DFT results

PBEsol+D3(BJ) run on Bi3SbS4F4 in Pm (remark: doubtful: it includes the strain energy of another functional's geometry) finished: ΔE_mix vs. Pnma BiSF and Pnma SbSF = 1.788 meV/atom
PBEsol+D3(BJ) run on BiSb₃S₄F₄ in Pm, No. 6 (remark: doubtful: it includes the strain energy of another functional's geometry) finished: ΔE_mix vs. Pnma BiSF and Pnma SbSF = 2.448 meV/atom